Simulation summary

PET-OMat-S (machine-learned potential) gives orthorhombic CoFeLu$_{2}$C$_{2}$ in Pmmm, No. 47 a volume of 14.3 Å³/atom.